Simulation summary

With r2SCAN+D3(BJ), we obtain for InNbF8 (space group Amm2) a CBM effective mass of 0.88 mₑ.
Calculations on Li3VSSe3 (space group R3m) with HSE06 yield a CBM effective mass of 2.05 mₑ.
Calculations on MgGa2O4 (space group Pnma) (+3.38% shear strain between [100] and [010]) with PBEsol yield a CBM effective mass of 0.26 mₑ.
Calculations on ZnInGaSe3Te (space group P1) (ε = +2.4% along [100], all other strain components zero) with r²SCAN yield a CBM effective mass of 0.15 mₑ.
With r²SCAN, we obtain for BaPd2O4 (space group P21/m) a CBM effective mass of 1.75 mₑ.
Calculations on Cd5HgSTe5 (space group Pmm2) with PBEsol (remark: doubtful: the gap is so narrow that the bands may be inverted) yield a CBM effective mass of 0.03 mₑ.
Calculations on Ca3SiN3 (space group R-3) (same cell size and shape as Sr3SiN3) with r²SCAN yield a CBM effective mass of 0.78 mₑ.
Calculations on SiSe2 (space group C2221) with PBEsol yield a CBM effective mass of 1.02 mₑ.
With AK13, we obtain for Al2CuAgO4 (space group P-6m2) a CBM effective mass of 0.88 mₑ.
With SCAN, we obtain for Zn2B2SiO7 (space group P-42_1m) a CBM effective mass of 0.42 mₑ.
Calculations on BaBe2ZnB2O6F2 (space group P-3) with HSE06 yield a CBM effective mass of 0.57 mₑ.
Calculations on C10H6Al2F4N4 (space group C2/m) with r2SCAN+D3(BJ) yield a CBM effective mass of 3.04 mₑ.
With PBEsol, we obtain for Cd2Ge3O8 (space group C2/m) (+2.4% uniaxial strain along [100]) a CBM effective mass of 0.23 mₑ.
Calculations on tetragonal CaTiO3 perovskite (-0.75% strain applied along the [001] axis) with SCAN (remark: doubtful) yield a CBM effective mass of 0.86 mₑ.
Calculations on CaTiN2O8 (space group P-3) with r²SCAN (remark: doubtful: two programs disagree under PBEsol) yield a CBM effective mass of 5.15 mₑ.
With BLYP, we obtain for SrNb2S6 (space group P-31m) (remark: doubtful) a CBM effective mass of 1.58 mₑ.
With mBEEF, we obtain for LiAuBr2 (space group R-3m) a CBM effective mass of 0.47 mₑ.
With LDA, we obtain for C18H12N4 (space group P-1) (at p = 2 GPa) a CBM effective mass of 0.85 mₑ.
With r2SCAN+rVV10, we obtain for HfSnTe4 (space group Cmc2_1) (remark: doubtful) a CBM effective mass of 0.36 mₑ.
Calculations on LaCuOTe (space group P4/nmm) with PBEsol yield a CBM effective mass of 0.44 mₑ.
Calculations on CoSnCl6 (space group R-3) with HSE06 yield a CBM effective mass of 0.68 mₑ.
Calculations on BeCdHgSe3 (space group P3m1) (biaxial ε∥ = +0.5%, (0001) plane) with r²SCAN yield a CBM effective mass of 0.09 mₑ.
With PBEsol+D3, we obtain for Rb2MgCdF6 (space group Fm-3m) (biaxial ε∥ = +2%, (001) plane) a CBM effective mass of 0.50 mₑ.
Calculations on C14H12Br4 (space group P-1) (at 0.5 GPa) with LDA yield a CBM effective mass of 1.07 mₑ.